DFT results

Formula; Symmetry; Method; Result
LuKSe2; No. 166; r²SCAN+rVV10; "mean Bader charge (K) 0.79 e; mean Bader charge (Lu) 1.93 e; mean Bader charge (Se) -1.36 e"
Rh2CrSc; No. 123; r²SCAN; "mean Bader charge (Sc) 1.57 e; mean Bader charge (Cr) 0.79 e; mean Bader charge (Rh) -1.18 e"
Ga12Pt7Y2; No. 174; r²SCAN; "mean Bader charge (Y) 1.83 e; mean Bader charge (Pt) -1.43 e; mean Bader charge (Ga) 0.53 e"
RhAlCdO4; No. 91; r²SCAN; "mean Bader charge (Cd) 1.29 e; mean Bader charge (Al) 2.58 e; mean Bader charge (Rh) 1.31 e; mean Bader charge (O) -1.29 e"
Sn3ZnSb4; No. 160; r²SCAN+rVV10; "mean Bader charge (Zn) 0.30 e; mean Bader charge (Sn) 0.34 e; mean Bader charge (Sb) -0.33 e"
W2YRbO8; No. 15; r²SCAN; "mean Bader charge (Rb) 0.88 e; mean Bader charge (Y) 2.33 e; mean Bader charge (W) 3.08 e; mean Bader charge (O) -1.17 e"
GaCo8Sc3; No. 160; r²SCAN; "mean Bader charge (Sc) 1.50 e; mean Bader charge (Co) -0.55 e; mean Bader charge (Ga) -0.09 e"
MnBa2S4; No. 139; r²SCAN+rVV10; "mean Bader charge (Ba) 1.48 e; mean Bader charge (Mn) 1.34 e; mean Bader charge (S) -1.08 e"
ordered Sr0.25Ca0.75Ag2; No. 160; r²SCAN; "mean Bader charge (Sr) 1.30 e; mean Bader charge (Ca) 1.35 e; mean Bader charge (Ag) -0.67 e"
Ir3GdB2; No. 191; r²SCAN; "mean Bader charge (Gd) 1.51 e; mean Bader charge (Ir) -0.55 e; mean Bader charge (B) 0.07 e"
LaPd2Si2; P4/nmm; r²SCAN; "mean Bader charge (La) 1.59 e; mean Bader charge (Pd) -0.98 e; mean Bader charge (Si) 0.18 e"
NaTlTiCl6; P312; r²SCAN+rVV10; "mean Bader charge (Na) 0.88 e; mean Bader charge (Tl) 0.81 e; mean Bader charge (Ti) 2.12 e; mean Bader charge (Cl) -0.63 e"
Cu5Ni12Ca2; No. 166; r²SCAN; "mean Bader charge (Ca) 1.37 e; mean Bader charge (Ni) -0.20 e; mean Bader charge (Cu) -0.07 e"
Bi2In4Ba3; No. 12; r²SCAN+rVV10; "mean Bader charge (Ba) 1.22 e; mean Bader charge (In) -0.35 e; mean Bader charge (Bi) -1.12 e"
C12H20N2O; P21; r²SCAN+rVV10; "mean Bader charge (C) 0.15 e; mean Bader charge (H) 0.09 e; mean Bader charge (O) -1.20 e; mean Bader charge (N) -1.19 e"
CrP2O7; P21/c; r²SCAN+U; "mean Bader charge (Cr) 2.23 e; mean Bader charge (P) 3.91 e; mean Bader charge (O) -1.44 e"
ZnPd4Y2Si3; No. 115; r²SCAN; "mean Bader charge (Y) 1.80 e; mean Bader charge (Pd) -1.10 e; mean Bader charge (Zn) 0.22 e; mean Bader charge (Si) 0.19 e"
NiFeLa2Ge4; No. 38; r²SCAN; "mean Bader charge (La) 1.51 e; mean Bader charge (Fe) -0.03 e; mean Bader charge (Ni) -0.40 e; mean Bader charge (Ge) -0.65 e"
Ag2MgBa2; No. 12; r²SCAN; "mean Bader charge (Ba) 1.07 e; mean Bader charge (Mg) 0.95 e; mean Bader charge (Ag) -1.55 e"
BaGeB2S6; P1; r²SCAN; "mean Bader charge (Ba) 1.56 e; mean Bader charge (Ge) 1.37 e; mean Bader charge (B) 1.59 e; mean Bader charge (S) -1.02 e"
Al3Pt4Mg; No. 51; r²SCAN; "mean Bader charge (Mg) 1.64 e; mean Bader charge (Pt) -1.98 e; mean Bader charge (Al) 2.09 e"
Cu2PtPd; No. 123; r²SCAN; "mean Bader charge (Pd) -0.24 e; mean Bader charge (Pt) -0.44 e; mean Bader charge (Cu) 0.34 e"
InPd2Y; No. 194; r²SCAN; "mean Bader charge (Y) 1.77 e; mean Bader charge (Pd) -1.02 e; mean Bader charge (In) 0.28 e"
RuCu3F8; No. 4; r²SCAN+U; "mean Bader charge (Cu) 1.22 e; mean Bader charge (Ru) 1.84 e; mean Bader charge (F) -0.69 e"